Simulation summary

monoclinic MgSc5N6 (space group C2/m), (0 1 0) surface plane, 14.2 Å thin film | HISS (remark: doubtful: it includes the strain energy of another functional's geometry) | surface formation energy: 2.81 J/m^2
tetragonal BaRuIrAs2 (space group I-4m2), (1 0 0) surface plane, 8.2 Å thin film | r²SCAN+SOC (remark: doubtful: it includes the strain energy of another functional's geometry) | surface formation energy: 1.15 J/m^2
trigonal PtAg (space group P-3m1), (10-11) surface plane, 9.3 Å thin film | EAM (force field) | surface formation energy: 1.69 J/m^2
tetragonal Sc5RuAl4 (space group P4/mmm), (1 1 0) surface plane, 4.7 Å thin film | optPBE-vdW (remark: doubtful: it includes the strain energy of another functional's geometry) | surface formation energy: 1.47 J/m^2
Zr6Al2P (space group P-62m), (10-10) surface, 19.5 Å film | LDA (remark: doubtful: it includes the strain energy of another functional's geometry) | surface formation energy: 1.96 J/m^2
tetragonal CaNi4Sb2 (space group P42/mnm), (1 0 0) surface plane, 11.3 Å thin film | rMS-RPBEl (remark: doubtful: it includes the strain energy of another functional's geometry) | surface formation energy: 0.77 J/m^2
tetragonal Ti2MoSb (space group P4/mmm), (1 1 0) surface plane, 9.6 Å thin film | HSE06 (remark: doubtful: it includes the strain energy of another functional's geometry) | surface formation energy: 1.45 J/m^2
trigonal Nb6CN2 (space group P-31m), (10-10) surface plane, 18.4 Å thin film | r²SCAN+SOC (remark: doubtful: it includes the strain energy of another functional's geometry) | surface formation energy: 2.81 J/m^2
rhombohedral Mg3La2Zn3 (space group R3m), (11-20) surface plane, 7.5 Å thin film | PET-OMAD-S (machine-learned potential) | surface formation energy: 0.70 J/m^2
tetragonal SrNi2Ga2 (space group I4/mmm), (1 0 1) surface plane, 11.5 Å thin film | N12 (remark: doubtful: it includes the strain energy of another functional's geometry) | surface formation energy: 1.02 J/m^2
trigonal Nb2Ru (space group P-3m1), (10-10) surface plane, 11.7 Å thin film | PET-OMat-S (machine-learned potential) | surface formation energy: 2.45 J/m^2
Ba2SrS3 (space group P-3m1), (10-10) surface, 15.2 Å film | PBEsol | surface formation energy: 0.96 J/m^2
La2RhPtP2 (space group P-6m2), (11-20) surface, 8.3 Å film | HSE06 (remark: doubtful: it includes the strain energy of another functional's geometry) | surface formation energy: 1.36 J/m^2
cubic CaYAgAl (space group F-43m), (1 1 0) surface plane, 7.7 Å thin film | HSE06 (remark: doubtful: it includes the strain energy of another functional's geometry) | surface formation energy: 0.93 J/m^2
Fe2CoPt3 (space group P2/m), (110) surface, 9.2 Å film | r²SCAN+rVV10 (remark: doubtful: it includes the strain energy of another functional's geometry) | surface formation energy: 2.51 J/m^2
monoclinic Hg2Zn3Te5 (space group Cm), (0 1 0) surface plane, 6.6 Å thin film | SevenNet-l3i5 (machine-learned potential) | surface formation energy: 0.17 J/m^2